1. a-InGaZnO4 (low density, 5.24 g/cc), O atom (bonded to 3 Zn; 3.00 Å from the defect) at an O vacancy holding one H (charge -1; as H on metal; the missing O was bonded to 1 In and 2 Zn; nearest metals In at 1.7 Å, Zn at 1.8 Å, Zn at 1.9 Å, Zn at 2.5 Å and Zn at 3.2 Å): r²SCAN (remark: not checked against measurements; a learned potential made the glass; metals trap two of the electrons, and in HSE06 such forms are almost never as stable as charge +1; without the cell's charged background, about 0.2 eV higher per unit of positive charge; with the core hole its sign may differ) initial-state O 1s binding-energy shift (relative to its element's mean in the defect-free film) -0.49 eV, initial-state O 1s binding-energy shift (relative to the same atom without the defect) 0.18 eV